| Formula | Symmetry | Method | Remark | Result |
|---|---|---|---|---|
| In₂GaAlS₆ | No. 15 | r²SCAN+rVV10 | - | hole mass (harmonic mean over directions) 1.992 m_e |
| lanthanum orthoantimonate (LaSbO₄) | No. 15 | PBEsol+D3(BJ) | doubtful | hole mass (harmonic mean over directions) 2.011 m_e |
| Ba₂SiTe₄ | No. 40 | DFT (PBEsol) | - | hole mass (harmonic mean over directions) 0.492 m_e |
| Cu2TeCl6 | R-3 | mBEEF | doubtful | hole mass (harmonic mean over directions) 7.270 m_e |
| Hf3Zr2Se10 | C2/m | r²SCAN+D3(BJ)-ATM | - | hole mass (harmonic mean over directions) 0.271 m_e |
| GaAl₄As₄Sb | No. 8 | hybrid DFT (HSE06) | - | hole mass (harmonic mean over directions) 0.271 m_e |
| strontium tellurate (SrTeO₄) | No. 13 | DFT (LDA) | - | hole mass (harmonic mean over directions) 2.538 m_e |
| Ba4SnGeO8 | Pm | DFT (PBEsol) | - | hole mass (harmonic mean over directions) 1.087 m_e; energy of mixing from Ba2GeO4 and Ba2SnO4 in the Ama2 structure 5.261 meV/atom |
| InGaBP₃ | No. 8 | DFT (PBEsol) | - | hole mass (harmonic mean over directions) 0.226 m_e; shear modulus (Hill average) 57.36 GPa; Young's modulus (Hill average) 143.1 GPa; Poisson's ratio (Hill average) 0.247; Vickers hardness (empirical estimate) 8.661 GPa |
| In3BP4 | Pmm2 | DFT (PBEsol) | - | hole mass (harmonic mean over directions) 0.142 m_e; shear modulus (Hill average) 39.28 GPa; Young's modulus (Hill average) 100.8 GPa; highest zone-centre vibration of the computed cell 648.6 cm⁻¹; Poisson's ratio (Hill average) 0.283; longitudinal speed of sound in a polycrystal 5.266 km/s |
| NaLiMnI3Br | P1 | r²SCAN+rVV10 | - | hole mass (harmonic mean over directions) 1.359 m_e; largest spin moment on one atom 4.477 μB |
| NaHClBr | Cm | DFT (PBEsol) | - | hole mass (harmonic mean over directions) 1.876 m_e; shear modulus (Hill average) 2.76 GPa; Young's modulus (Hill average) 7.76 GPa; Poisson's ratio (Hill average) 0.408; longitudinal speed of sound in a polycrystal 2.779 km/s |